Simulation summary

Formula & Symmetry & System & Functional & Remark & Result \\
\hline
Ti$_5$Zn$_2$Al & #139 & - & PET-MAD-S 1.6 (machine-learned potential) & - & volume 15.9 Å³ per atom \\
ordered CdS$_{0.2}$Se$_{0.2}$Te$_{0.6}$ & #160 & R3m ordering, 21% unlike pairs & TM & doubtful: it includes the strain energy of another functional's geometry & energy relative to the R3m order with 14% unlike pairs 0.603 meV/atom \\